Calculated properties

HfIr3 in Pm-3m, neutral Hf vacancy, 32-atom cell, Hf-rich by DFT-r2SCAN -> formation energy E_f 6.6 eV
AlAsBSb(11-20) surface in R3m, 3.9-Å-thick slab by DFT-PBE -> mean nearest-neighbor separation 2.191 Å, geometric slab thickness excluding atomic radii 3.022 Å, min. internuclear distance 1.981 Å